DFT results

Calculations on Al_Si in 4H-SiC in P6₃mc (4H polytype, charge 0, spin 1/2, on the hexagonal site of Si, about C1 symmetry, nucleus: C with 4 Si at 1.89 to 1.90 Å, 6.25 Å from the atom with the most spin) with DFT-HSE06 (remark: the cell is far too small for this state; sensitive to the k-mesh; rough, as it's sensitive to the k-mesh) yield a ¹³C Fermi contact term a of 3.72 MHz and an axial component b of the carbon-13 hyperfine tensor (A∥ = a + 2b) of 5.53 MHz.

With DFT-HSE06, we obtain for a substitutional vanadium dopant in diamond (C) (charge 0, spin 1/2, about D2d symmetry, nucleus: C with 4 C at 1.54 to 1.56 Å, 2.96 Å from the atom with the most spin, mean of 8 alike) a ¹³C Fermi contact term a of 0.09 MHz, an axial component b of the carbon-13 hyperfine tensor (A∥ = a + 2b) of 0.82 MHz, a Voronoi spin population of the atom of 0.001 electrons and a p-projected spin magnetization within the atom's PAW sphere of -0.001 electrons.